DFT results

crystal, case, theory, remark, "initial-state part of the C 1s shift (relative to C bonded to 3 H and N in gaseous Hf(NMe2)4, a mean over 8 such atoms, after adding the adsorbate-free surface's work function) [eV]"
pristine Ir(111), "C atom (in C6H18HfN3; bonded to 3 H and N; C-N 1.45 Å) of the adsorbed product of the step Hf(NMe2)4 → Hf(NMe2)3* + NMe2*, coverage 0.98 per nm²", r2SCAN ΔSCF on r2SCAN+rVV10 geometries, not checked against measurements; the product may have lower forms, 1.89